C [Fd-3m] was studied in r²SCANh, where its TO phonon frequency at Γ equals 1351 cm-1 and its zone-centre longitudinal optic mode frequency equals 1351 cm-1. When it is measured, the zone-centre TO phonon is 39.9 THz (diamond, Raman spectroscopy) and the zone-centre LO phonon is 1332 cm⁻¹ (diamond).